Q: What does DD-RSH-CAM give for Bi on the Y site ($\mathrm{Bi_{Y}}$) (site 2 of 2) in Y$_2$MnSnO$_6$ (R3) (1 out of 8)?
A: The calculated widest band gap in the vicinity of the Fermi level is 4.888 eV, the calculated occupied-unoccupied gap is 4.888 eV, the total spin moment per cell is 20 Bohr magnetons and the largest atomic spin magnetic moment is 4.485 Bohr magnetons.

Task: estimate the DFT (r2SCAN) result for MnCoFePt$_5$Pd$_2$Ni$_2$ (Pm).
Answer: cell volume per atom 14.0 Å³/atom

Task: estimate the SevenNet-l3i5 (machine-learned potential) result for the (100) Y$_5$AuSe$_4$ surface (I4/m) (13.6 Å slab).
Answer: surface energy σ 0.61 J/m^2

Q: What does DFT (PBEsol) give for N on the O site ($\mathrm{N_{O}}$) in ordered Ga$_{0.5}$Al$_{0.5}$O (R$\bar{3}$m) (1 out of 14)?
A: The electronic DOS in a window of about ±0.4 eV centered on the Fermi energy is 0.103 states/eV per atom.

Task: estimate the optPBE-vdW result for a neutral Ti vacancy ($\mathrm{V_{Ti}}$) in Hf$_2$Ti$_3$Rh (R$\bar{3}$m) (24-atom supercell).
Answer: electronic DOS in a window of about ±0.4 eV centered on the Fermi energy 1.251 states/eV per atom

Task: estimate the r²SCAN+rVV10 result for Fe on the Si site ($\mathrm{Fe_{Si}}$) in Sn$_6$SiO$_8$ (F$\bar{4}$3m) (1 out of 4).
Answer: largest atomic spin magnetic moment 3.801 Bohr magnetons

Q: What does DFT (r2SCAN) give for Fe$_4$NiIn$_2$ (C2/m)?
A: The cell volume per atom is 14.0 Å³/atom.

Task: estimate the hybrid DFT (HSE06) result for NbRh (P2$_1$/m).
Answer: electronic DOS in a window of about ±0.2 eV centered on the Fermi energy 0.551 states/eV per atom and average Fermi velocity 5.960 10⁵ m/s